First-principles data

- monoclinic (P21/c) Hf0.5Zr0.5O2 with Sr on 3.12% of the cation sites and compensating vacancies on 1.56% of the O sites, clamped to the polar phase's (001) plane at 0% biaxial strain, in its own lowest orientation, one quasi-random Zr16Hf15SrO63 cell: r2SCAN+rVV10 (remark: not checked against measurements) calculated band gap (counting any defect levels) 4.28 eV
- O vacancy in amorphous In–Ga–Zn–O with a cation ratio In:Ga:Zn of 2:1:1, EF = E_CBM, μ = ½E(O2): DFT-HSE06 (remark: a learned potential made the glass; not checked against measurements) σ(E_f) at the most stable site across samples, q = +2 0.14 eV, σ(E_f) at the most stable site across samples, q = 0 0.26 eV
- H/Si(001)-(2×1) with rebonded SB-type steps, reaction Si2H6(g) + H* → SiH3* + SiH4(g) (exchange with a surface group; the molecule's Si atom gives one of its own H atoms to the leaving group, and takes the surface's) at a surface Si atom that is rebonded to a step, lateral cell area of 4.73 nm²: ωB97M-V//r2SCAN+rVV10 (remark: not checked against measurements) energy barrier measured from the adsorbed state 1.92 eV, apparent activation energy (TS relative to the separated reactants) 1.39 eV, barrier for the back reaction of the adsorbed products 1.99 eV, overall barrier height, largest energy difference between any state and a later, higher one, counting desorption 1.92 eV
- amorphous Si3N4 with 4.3 NH2 and 4.3 NH per nm², reaction [C5H7O2]* + HfCl4 → Cl* + [C5H7O2]HfCl3 at a full inhibitor layer of acetylacetone (enol) (bound by Hacac + NH2* → C5H7O2* + NH3; 3.4 per nm²), 1.16 nm² cell, gas at 10 Pa: transition-state theory on optB88-vdW//r2SCAN+rVV10 (remark: not checked against measurements; its edge-sharing tetrahedra may be unusually reactive; one patch of a glass that a learned potential made; the slab has a lower form; with estimated vibrations) log10(k/s⁻¹) from the adsorbed state at 250 °C -16.6